crystal, case, method, remark, ΔE_B(O 1s) referenced to the average line position inside the a-SiO2 layer without the defect [eV], "initial-state term of the O 1s XPS chemical shift, measured from the mean peak position within the amorphous SiO2 layer of the model without the defect [eV]", "final-state term in ΔE_B(O 1s), taking the interior mean of the defect-free amorphous SiO2 as zero [eV]"
SiO2 on polar-face GaN, O atom (bonded to 1 Si at 1.66 Å and 2 Ga at 1.93 to 2.02 Å; 2.9 Å from the defect's centre; 0.6 Å into the amorphous SiO2 from the interface at the Ga face (0001) of GaN) at an N vacancy with added F (charge +2; 1.4 Å into the GaN from the interface at the Ga face (0001) of GaN) in a stack, PBEsol ΔSCF on HSE06 geometries, atoms' shifts narrowly missed their lab check; one small model of the interface, 0.58, 1.94, -1.36